First-principles data

α-cristobalite SiO2(101) surface with 4.9 single silanol groups per nm², band of the bend of OH bonded to Si (mixed with the Si-O stretch of OH bonded to Si; one mode per cell) at the reacting site before the step O-Hf(C5H5)(NMe2)(OH)* + H2O → O-Hf(C5H5)(OH)2* + HNMe2 (earlier: HfCp(NMe2)3 binds at O-H and loses NMe2 as HNMe2, then H2O replaces the grafted group's NMe2 with OH, releasing HNMe2), supercell cross-section 1.6 nm² by DFT-PBEsol (remark: not checked against measurements) => infrared intensity per cell for polarization perpendicular to the surface 74 km/mol